| Compound | Symmetry | Theory | Pd 4d PDOS per atom integrated over occupied states | Centre of gravity of the occupied Pd 4d states with respect to the Fermi energy [eV] | Pt 5d PDOS per atom integrated over occupied states | Centre of gravity of the occupied Pt 5d states with respect to the Fermi energy [eV] | In 5s PDOS per atom integrated over occupied states | Centre of gravity of the occupied In 5s states with respect to the Fermi energy [eV] |
|---|---|---|---|---|---|---|---|---|
| Sr₂Pd₃PtIn₄ | P4̄m2 | r2SCAN meta-GGA | 9.4 | -3.04 | 9.2 | -3.03 | 1.3 | -5.70 |